Compound  Symmetry  Case  Method  Remark  Result
a free-standing (100) film of 6 cation layers cut from brookite (Pbca) TiO2  -  indexed on a 9.2 × 5.4 × 5.1 Å cell, with 1 HCl taken up on each face per 28 Å² cell  one-shot HSE06 on r²SCAN+rVV10 orbitals and geometries  not checked against measurements; these methods wrongly put other TiO2 phases below rutile  energy relative to the bulk rutile (P42/mnm) phase and free HCl at 0 K 62.4 meV per cation; energy of the crystal that it was cut from relative to the bulk rutile (P42/mnm) phase -42.7 meV per cation
first intermediate formed when aqueous H2SO4 cleaves the Si-N bond of the silicon nitride model cluster Si(NH2)3-N(SiH3)2  -  3 further explicit waters, etchant at 1 mol/L, its parts already together, associative path; at this point: adduct  ωB97M-V/SMD//B3LYP-D4  -  Si-N Wiberg bond order (bond to the leaving group) 0.75; intrinsic atomic orbital charge on the central Si 1.73 e; intrinsic atomic orbital charge on the leaving N -1.33 e; Si-O Wiberg bond order (new bond) 0.46
Σ51 (551)[1-10] symmetric tilt grain boundary in diamond-cubic Ge  -  -  DFT (PBEsol)  not checked against measurements  grain boundary energy 0.348 J/m²
amorphous Ga2O3  -  Ga atom (bonded to 4 O at 1.85 to 1.89 Å) (the lower in coupling of 2 such), defect-free, quenched sample 1  LAK on r²SCAN geometries  such values missed their lab check; a learned potential made the glass  quadrupole coupling C_Q of ⁷¹Ga -12.1 MHz
fully strained (unrelaxed in-plane) epitaxial Co layer on Cu(110)  -  2 monolayers  r²SCAN+rVV10  -  work function 4.31 eV; shortest distance from the first layer to substrate Cu 2.56 Å; Bader charge per atom of the first layer 0.01 e; magnitude of the top layer's Hirshfeld spin moment per atom 2.04 μB; top layer's d-band centre relative to the Fermi level -1.85 eV
one N atom replacing one O atom in amorphous In-Ga-Zn oxide (In:Ga:Zn atomic ratio 3:1:2)  -  at an O site originally bonded to In at 2.10 Å, In at 2.18 Å, In at 2.21 Å, In at 2.27 Å, Fermi level at the conduction band minimum, against ½N2 and ½O2  DFT (r2SCAN)  a learned potential made the glass; not checked against measurements, and a related check on crystals missed; one site in one model  formation energy (charge -1) 4.42 eV
surface decomposition of Mo(CH2CHCHCH)* to Mo* + CH2CHCHCH* over Mo(110)  -  -  harmonic transition-state theory on optB88-vdW//rev-vdW-DF2  the same calculation in rev-vdW-DF2 missed its lab check on barriers  log10 of the forward rate constant in s⁻¹ (200 °C) 6.2; log10 of the forward rate constant in s⁻¹ (300 °C) 7.3; log10 of the forward rate constant in s⁻¹ (400 °C) 8.1; log10 of the backward rate constant in s⁻¹ (300 °C, per site at unit coverages) 6.7
aqueous conversion of [Co(C4H4O4)(H2O)5] (octahedral, quartet, ligand bound by 1 carboxyl O) to [Co(C4H4O4)(H2O)4] (octahedral, quartet, ligand bound by 2 carboxyl O)  -  balanced by liquid water; ligand, in any protonation state: succinate  PBE0-D3(BJ)/SMD//B3LYP-D4 with no outer waters  not checked against measurements  standard Gibbs energy change at 25 °C 10.8 kJ/mol
Si(110) terminated with 1 ML H (one per top Si atom) and loaded with 4.8 HF/nm²  -  1.25 nm² cell  r²SCAN+rVV10  a rebuilt layer, which a real surface needn't reach; this method missed its lab check on level shifts  shift of the vacuum level from the unmodified surface (against the potential deep in the slab) 0.61 eV
an isolated pair of neutral Ni and Cu atoms  -  lowest electronic state found  scalar-relativistic r²SCAN  -  energy of the next electron configuration found above the lowest (1.3 Å apart) 0.76 eV; energy of the next electron configuration found above the lowest (1.4 Å apart) 0.58 eV; energy of the next electron configuration found above the lowest (1.5 Å apart) 0.39 eV; energy of the next electron configuration found above the lowest (1.6 Å apart) 0.25 eV; energy of the next electron configuration found above the lowest (1.8 Å apart) 0.09 eV; energy of the next electron configuration found above the lowest (2 Å apart) 0.09 eV
amorphous SiO2 with one OH group to six Si (modelled as Si36O75H6)  -  reaction Si-OH + HCl → Si-Cl + H2O of one molecule with one Si-OH bond, at one 1.61 Å bond picked for a low transition state, with the attacked Si bonded to 4 O, and the leaving O to 1 H and 1 Si at an angle of 125° to the bond, before the molecule comes  r²SCAN+rVV10  the glass is a bond-switching model  Bader charge of the attacked Si 3.27 e; Bader charge of the leaving O -1.47 e
a-SiOC (9 at.% C, H-free, Si42C10O64 supercell)  -  one Cl2 molecule, at one cell's bottleneck, in a ring of 7 Si and 7 O atoms, centred 2.24 Å from the nearest atom of the undisturbed glass, closest contact Cl to O 2.63 Å  r²SCAN on r²SCAN+rVV10 geometries  not checked against measurements; the glass is a bond-switching model; for the intact gas, which may also react with the glass  barrier to permeation (highest point of the easiest path through the glass, relative to the free gas) 2.32 eV; barrier to diffusion (highest point of the easiest path through the glass, relative to the lowest site) 2.56 eV
low-density amorphous InGaZnO4 (4.75 g/cm³)  -  O vacancy holding one H (charge 0; as H on metal; the missing O was bonded to 1 In, 1 Ga and 1 Zn; nearest metals In at 1.8 Å, Zn at 2.0 Å, Ga at 2.3 Å, In at 3.7 Å and Zn at 4.1 Å)  DFT (r2SCAN)  not checked against measurements; a learned potential made the glass; this form is never the stable one in HSE06  standard deviation of the whole ESR pattern from In, Ga and H hyperfine splittings 451.5 mT; standard deviation of the whole ESR pattern from In, Ga and H hyperfine splittings (without the nucleus that adds most) 23.8 mT; participation ratio of the spin (as a share of a cell of about 170 atoms) 0.043
δ′-NbN  P63/mmc  r2SCAN structure  r²SCAN + SOC + Boltzmann transport with a constant mean free path  the same calculation in r2SCAN missed its lab check  apparent carrier density from the size of the mean Hall coefficient at 295 K 1.29 ×10²² cm⁻³; Hall mobility at 295 K per nm of mean free path 1.93 cm²/(V s)
the aqueous cleavage of the Si-N bond of Si(OH)3-NHCH3 (a cluster model of SiCN) by acid hydrolysis with H3O⁺  -  3 further explicit waters, etchant at 1 mol/L, associative path  PBE0-D3(BJ)/SMD//B3LYP-D4  this method missed its lab check; ωB97M-V's Si-N barriers are far below those from measured etch rates  Gibbs energy barrier at 25 °C (largest rise from the reactants or any minimum reached first) 38.5 kJ/mol; log10 of the Eyring rate per bond in s⁻¹ (25 °C, 1 mol/L of etchant) 6.1
the gas-phase dissociation ZnMe(OiPr)⁺ → ZnMe⁺ + OiPr  -  -  ωB97M-V//ωB97X-D3(BJ)  not checked against measurements  dissociation energy at 0 K 2.25 eV
In-Ga-Zn oxide (amorphous, 1:3:2 metal atomic ratio)  -  O atom (bonded to 2 In, 1 Ga and 1 Zn; 2.54 Å from the defect) at interstitial H (charge +1; as a hydroxyl; nearest metals Ga at 2.5 Å, Zn at 2.6 Å, Zn at 2.6 Å, Zn at 2.7 Å and Zn at 2.7 Å)  DFT (r2SCAN)  such values missed their lab check; a learned potential made the glass  quadrupole coupling C_Q of ¹⁷O -3.19 MHz; field-gradient asymmetry η 0.73
amorphous In-Ga-Zn oxide (In:Ga:Zn = 1:1:4)  -  Zn atom (bonded to 4 O; 3.86 Å from the defect) at an O vacancy (charge 0; the missing O was bonded to 4 Zn; nearest metals Zn at 1.7 Å, Zn at 1.8 Å, Zn at 2.0 Å, Zn at 2.1 Å and Zn at 2.8 Å)  DFT (r2SCAN)  such values missed their lab check; a learned potential made the glass  quadrupole coupling C_Q of ⁶⁷Zn 21.5 MHz; field-gradient asymmetry η 0.85
Pd5ZnP  P4/mmm  r2SCAN structure  DFT (PBEsol)  -  mean Fermi velocity 6.03 ×10⁵ m/s
gas-phase dissociative electron attachment e⁻ + MoO(Me-amd)2 → MoO(Me-amd) + Me-amd⁻  -  Me-amd: N,N'-dimethylacetamidinato  B2GP-PLYP-D3(BJ)//ωB97X-D3(BJ)  not checked against measurements  thermochemical threshold energy at 0 K 3.17 eV
monoclinic HfO2  P21/c  Si on Hf's site, net spin 1 μB at charge +1 and 0 μB at charge 0  hybrid DFT (HSE06)  from an extrapolated curve; such barriers missed their lab check, and real ones can be far lower  Marcus capture barrier (electron capture at charge +1) 2.30 eV
I loss from SiH3I* to give SiH3* and I* on the Si-terminated (210) facet of TiSi (axis convention b < c < a)  -  -  optB88-vdW//rev-vdW-DF2  not checked against measurements  reaction energy (each species adsorbed separately) -0.11 eV
rhombohedral Sb2Te3  R-3m  I atom occupying a Te lattice site (ITe), on the 6c site with 3 Sb neighbours at a mean 3.00 Å  DD-RSH-CAM + a hydrogenic model with r²SCAN's band mass  an unsure finite-size correction; spin-orbit coupling matters here, and is left out; this method missed its lab check  transition level above valence band (+1/0) 0.28 eV; transition level below conduction band (+1/0) 0.00 eV
slab model of the tetragonal Hf0.5Zr0.5O2 (100) surface (P42/nmc, free-standing, 8 cation layers)  -  indexed on a 3.6 × 3.6 × 5.2 Å cell, Hf and Zr in alternate planes, with 1 × (O replaced by 2 F) on each face per 37 Å² cell  r²SCAN+rVV10  not checked against measurements; it may have no barrier to the lower form; only metastable; the k-mesh can miss a band edge  ionisation energy (mean of both faces) 8.26 eV; electron affinity (mean of both faces) 3.64 eV; calculated band gap (counting any surface states) 4.62 eV
Σ7(321)[-111] symmetric tilt GB of CsCl-type NiAl with S replacing Ni  -  3.26 solute atoms per nm²  DFT (r2SCAN)  the solute changed the boundary's structure  shortest S-Ni distance 2.24 Å; shortest S-Al distance 2.41 Å; expansion normal to the boundary, relative to the clean one 0.32 Å
F substituting for O in amorphous ZrO2 sandwiched between Pt(111) electrodes  -  2.4 Å from the electrode's outer plane at interface 1, at a site bonded to 1 Pt + 3 Zr, 9.9×10¹³ per cm²  DFT (PBEsol)  one site in one model  number of Bader electrons that the electrode gains from the defect 0.33; Bader charge of the F atom -0.77 e
bare W(110)  -  reaction C4H10O3P* + H2 → BuPO3H2 + H* at a full inhibitor layer of butylphosphonic acid (bound by BuPO3H2 → PC4H10O3* + ½ H2; 5.4 per nm²), 1.48 nm² cell  r²SCAN+rVV10  -  H-O distance at the transition state (a bond that the reaction forms) 1.05 Å; H-H distance at the transition state (a bond that the reaction breaks) 1.41 Å; O-W distance at the transition state (a bond that the reaction breaks, shorter of two) 2.17 Å; O-W distance at the transition state (a bond that the reaction breaks, longer of two) 2.45 Å; lower bound on the transition state's imaginary frequency 180 cm-1; zero-point correction to the transition-state energy (relative to the separated reactants) 0.11 eV
gas-phase dissociative ionization e⁻ + MoCp2F2 → MoCp2F⁺ + F + 2 e⁻  -  -  PBE0-D3(BJ)//ωB97X-D3(BJ)  not checked against measurements  thermochemical threshold energy at 0 K 9.93 eV
Zn/Zr co-substituted wurtzite Al0.75Sc0.25N with cation-site fractions of 2.08% Zn and 2.08% Zr  -  stress-free, one quasi-random Al34Sc12ZrZnN48 cell, single domain  DFT (r2SCAN)  the same calculation in r2SCAN+rVV10 missed its lab check  piezoelectric constant d33 14.1 pm/V; piezoelectric constant d31 -5.3 pm/V; piezoelectric constant d15 -2.7 pm/V; piezoelectric constant d33,f of a clamped film (along c) 8.67 pm/V
F atom loss from gaseous HfF2 to form HfF  -  -  r²SCAN-D4//ωB97X-D3(BJ)  not checked against measurements; the spin-orbit correction may lower a closed shell slightly too much  bond dissociation energy at 0 K 6.85 eV
helium–manganese neutral-atom pair in isolation  -  lowest electronic state found, spin-unrestricted  scalar-relativistic r²SCAN  spin-contaminated, so the true ground state's may differ  net number of unpaired spins (0.35 Å apart) 1; net number of unpaired spins (0.4 Å apart) 1; net number of unpaired spins (0.45 Å apart) 1; net number of unpaired spins (0.5 Å apart) 1; net number of unpaired spins (0.6 Å apart) 1; net number of unpaired spins (0.7 Å apart) 1
In-Ga-Zn oxide (amorphous, 3:1:1 metal atomic ratio)  -  O atom (neighbours Ga at 1.93 Å (which has 5 O), Zn at 1.96 Å (4 O), Zn at 2.02 Å (4 O), In at 2.20 Å (4 O); 3.29 Å from the defect) at an O vacancy holding one H (charge -1; as H on metal; the missing O was bonded to 3 In; nearest metals In at 1.8 Å, In at 2.0 Å, In at 2.5 Å, Zn at 2.6 Å and In at 3.6 Å)  LAK on r²SCAN geometries  such values missed their lab check; a learned potential made the glass; metals trap two of the electrons, and in HSE06 such forms are almost never as stable as charge +1  quadrupole coupling C_Q of ¹⁷O -2.94 MHz; field-gradient asymmetry η 0.13